Computed values

Formula & System & Method & Remark & Intensity-weighted band center in the harmonic approximation [1/cm] & Harmonic wavenumber ν̃ of the deuterated analogue (D instead of H) [1/cm] \\
\hline
amorphous SiO$_{2}$ with a surface OH density of 4.1 nm⁻² & band of the antisymmetric deformation of CH3 bonded to N (2 modes per cell) at the reacting site after the step (O)2Hf(NEtMe)2* + H2O → (O)2Hf(NEtMe)(OH)* + HNEtMe (earlier: Hf(NEtMe)4 binds at O-H and loses NEtMe as HNEtMe, then the grafted group loses NEtMe as HNEtMe to another O-H), slab model with a cell area of 1.5 nm² & r2SCAN+rVV10 & such values missed their lab check in r2SCAN+rVV10; one small patch, and a learned potential made the glass; the product may have lower forms & 1483 & 1063 \\